Computed values

Q: What does r2SCAN+U+rVV10 give for Rb₂MnGeBr₆ [Fm3̄m, No. 225]?
A: The ΔHf is -1.4 eV atom⁻¹.

Q: What does r2SCAN meta-GGA give for Ca2Pd [P-62m]?
A: The intensity reflection coefficient at 450 nm is 45 %, the intensity reflection coefficient at 550 nm is 59 %, the intensity reflection coefficient at 633 nm is 64 % and the intensity reflection coefficient at 650 nm is 64 %.

Task: estimate the r2SCAN meta-GGA result for MnRuIrGe [F4̄3m, No. 216] (remark: metallic, and in good metals electrons carry most of the heat).
Answer: bulk/shear modulus ratio 2.26, compressional wave velocity 5.45 km/s, transverse elastic wave velocity vt 2.88 km/s, average elastic wave velocity vm 3.22 km/s, Debye temperature 400 K and minimum lattice thermal conductivity 1.1 W/(m K)

Task: estimate the r2SCAN shifted to the HSE06 gap result for RbScAs₂O₇ [P2₁/c, No. 14].
Answer: photon energy at which the direct absorption coefficient reaches 1 μm⁻¹ 6.36 eV, computed absorption onset energy minus bandgap 0.52 eV, photon energy at which the direct absorption coefficient reaches 10 μm⁻¹ 6.78 eV, direct optical absorption coefficient α at λ = 589 nm 0.00 per μm and ideal PCE at 0.5 μm absorber thickness (direct transitions only) 0.0 %

Q: What does r2SCAN meta-GGA give for La₂TcPt₃Si₄ [P4̄m2, No. 115]?
A: The ΔHf is -1.1 eV atom⁻¹.

Q: What does r2SCAN meta-GGA give for TiRhPtIn [I-4m2]?
A: The unscreened Drude plasma frequency ħω_p is 2.38 eV, the smallest principal value of unscreened ħω_p is 1.83 eV, the lowest plasmon energy is 12.47 eV, the solar absorptance of an opaque sample is 46 %, the fraction of daylight transmitted by a 10-nm-thick film is 17 % and the hyperbolic bandwidth is 0.00 eV.

Q: What does HSE06 hybrid DFT give for Na3ScMo2O6 [C2/m]?
A: The computed band gap is 3.6 eV.

Task: estimate the r2SCAN meta-GGA result for BaAu₂Al₃ [C2/m, No. 12].
Answer: imaginary dielectric function ε2 (interband only) at 3 eV 13 and imaginary dielectric function ε2 (interband only) at 5 eV 4.0

Q: What does r2SCAN+U give for MgNi₂AsO₆ [P1, No. 1]?
A: The cell volume per atom is 10 Å3/atom.

Q: What does r2SCAN+rVV10 give for SrSn₅Br₁₂ [C2/m, No. 12]?
A: The main component Vzz of the EFG tensor at Sr is 1.88 ×10²¹ V/m², the ηQ(Sr) is 0.01, the magnitude of e²qQ/h at the Sr site is 13.8 MHz and the frequency of the uppermost Sr NQR line is 2.31 MHz.

Task: estimate the r2SCAN+U result for NiRuTeO₆ [P3̄1c, No. 163].
Answer: spin polarization at EF 100 %

Task: estimate the r2SCAN meta-GGA result for AgZnF₃ [P4/mbm, No. 127].
Answer: in-plane electron effective mass m*ab 0.46 m_e and electron effective mass along [001] 0.41 m_e

Task: estimate the r2SCAN meta-GGA result for La3AsO6 [Cmc21].
Answer: energy above the hull (EAH) 43 meV per atom, E_coh 6.30 eV atom⁻¹ and mass density 5.75 g cm⁻³

Q: What does r2SCAN meta-GGA give for Hf₈In₂C₃N₃ [P3̄m1, No. 164]?
A: The average atomic basin volume of hafnium from Bader analysis is 12.8 Å3, the average atomic basin volume of indium from Bader analysis is 26.6 Å3, the average atomic basin volume of carbon from Bader analysis is 13.8 Å3 and the average atomic basin volume of nitrogen from Bader analysis is 12.3 Å3.

Q: What does r2SCAN meta-GGA give for LaNi₂Cu₄ [I4/mmm, No. 139]?
A: The intensity reflection coefficient at 450 nm is 50 %, the intensity reflection coefficient at 550 nm is 53 %, the intensity reflection coefficient at 633 nm is 54 % and the intensity reflection coefficient at 650 nm is 54 %.

Task: estimate the r2SCAN meta-GGA result for Sc2Pd [Fd-3m].
Answer: modulus of rigidity (G) 33.5 GPa, elastic modulus 89.9 GPa, Poisson's ratio (μ) 0.34, mass density 5.41 g cm⁻³, bulk modulus −V(∂P/∂V) 95.0 GPa and universal elastic anisotropy (AU) 0.00